lanthanum oxyfluoride (space group Pnma); r2SCAN meta-GGA; theoretical density: 6.50 g cm⁻³; signed distance to the hull of all other phases (positive above): 36 meV atom⁻¹; E_coh per atom: 6.67 eV per atom [experimental value: LaOF (CaF2 type, Fm-3m): density = 6 g/cm³ (X-ray density from lattice constants, X-ray diffraction)]
Al4GaGeRu4 (space group Pmma); r2SCAN meta-GGA; theoretical density: 7.96 g cm⁻³; signed distance to the hull of all other phases (positive above): 16 meV atom⁻¹; E_coh per atom: 5.25 eV per atom; density of states at the Fermi level: 0.30 per eV per atom
O48SbW12Y11 (space group P1); r2SCAN+U; theoretical density: 7.19 g cm⁻³; signed distance to the hull of all other phases (positive above): 91 meV atom⁻¹
AuBiTe (space group P213); r2SCAN meta-GGA; theoretical density: 10.48 g cm⁻³; signed distance to the hull of all other phases (positive above): 70 meV atom⁻¹; E_coh per atom: 2.74 eV per atom; density of states at the Fermi level: 0.49 per eV per atom
Bi2S2Te (space group Pnma); rev-vdW-DF2; theoretical density: 7.15 g cm⁻³; signed distance to the hull of all other phases (positive above): 43 meV atom⁻¹
Cr3Li4O16ScSi4 (space group P2); r2SCAN+U; theoretical density: 3.87 g cm⁻³; signed distance to the hull of all other phases (positive above): 47 meV atom⁻¹
Mg5InGa6Al3Te20 (space group C2); r2SCAN meta-GGA; theoretical density: 4.74 g cm⁻³; signed distance to the hull of all other phases (positive above): 10 meV atom⁻¹; E_coh per atom: 3.03 eV per atom
CoGaZn (space group P4/nmm); r2SCAN meta-GGA; theoretical density: 8.47 g cm⁻³; E_coh per atom: 3.04 eV per atom; density of states at the Fermi level: 0.394 per eV per atom
Sr7Cu16CdO24 (space group P2/m); r2SCAN+U; theoretical density: 5.65 g cm⁻³; signed distance to the hull of all other phases (positive above): 27 meV atom⁻¹
Ru2TaZr (space group P4/mmm); r2SCAN meta-GGA; theoretical density: 11.98 g cm⁻³; E_coh per atom: 7.08 eV per atom; density of states at the Fermi level: 0.757 per eV per atom
NaLiPbPt2Ir4B7N7Te12 (space group P3); r2SCAN+rVV10; theoretical density: 7.44 g cm⁻³; signed distance to the hull of all other phases (positive above): 91 meV atom⁻¹; E_coh per atom: 5.23 eV per atom
Ca2PtAuC8 (space group P-6m2); r2SCAN meta-GGA; theoretical density: 5.62 g cm⁻³; signed distance to the hull of all other phases (positive above): 90 meV atom⁻¹; E_coh per atom: 6.40 eV per atom; density of states at the Fermi level: 0.29 per eV per atom
CsCdAl2As3 (space group Ama2); r2SCAN meta-GGA; theoretical density: 4.61 g cm⁻³; signed distance to the hull of all other phases (positive above): 22 meV atom⁻¹; E_coh per atom: 3.08 eV per atom
CuPt2 (space group P-3m1); r2SCAN meta-GGA; theoretical density: 17.69 g cm⁻³; signed distance to the hull of all other phases (positive above): 33 meV atom⁻¹; E_coh per atom: 5.21 eV per atom; density of states at the Fermi level: 0.98 per eV per atom
LiSc7Al(NH)(NH2)3F20 (space group P1); r2SCAN meta-GGA; theoretical density: 2.85 g cm⁻³; signed distance to the hull of all other phases (positive above): 50 meV atom⁻¹; E_coh per atom: 5.21 eV per atom
Tl2Pb2Te3 (space group R-3m); r2SCAN+rVV10; theoretical density: 8.12 g cm⁻³; E_coh per atom: 3.03 eV per atom
K2O8PrRbV2 (space group C2/c); r2SCAN meta-GGA; theoretical density: 3.60 g cm⁻³
Ga2Th2O7 (space group Fd-3m); r2SCAN meta-GGA; theoretical density: 8.49 g cm⁻³; signed distance to the hull of all other phases (positive above): 265 meV atom⁻¹; E_coh per atom: 6.34 eV per atom
Ge6Lu2Ni (space group C2/m); BEEF-vdW; theoretical density: 8.23 g cm⁻³; signed distance to the hull of all other phases (positive above): -8 meV atom⁻¹; density of states at the Fermi level: 0.26 per eV per atom
Y5As6 (space group R-3m), no spin; r2SCAN meta-GGA; theoretical density: 5.59 g cm⁻³; E_coh per atom: 4.91 eV per atom; density of states at the Fermi level: 0.241 per eV per atom
Ca6O8Si (space group Fm-3m); r2SCAN meta-GGA; theoretical density: 3.25 g cm⁻³; E_coh per atom: 5.77 eV per atom
Ca2ClN2Nd (space group P-3m1); vdW-DF-cx; theoretical density: 4.43 g cm⁻³; signed distance to the hull of all other phases (positive above): 11 meV atom⁻¹
Cl16InK15O8Rb16 (space group Cm); r2SCAN+rVV10; theoretical density: 2.74 g cm⁻³; signed distance to the hull of all other phases (positive above): 47 meV atom⁻¹; E_coh per atom: 3.10 eV per atom
Mo5P6 (space group P-6m2); r2SCAN meta-GGA; theoretical density: 6.75 g cm⁻³; signed distance to the hull of all other phases (positive above): 10 meV atom⁻¹; E_coh per atom: 5.06 eV per atom; density of states at the Fermi level: 0.29 per eV per atom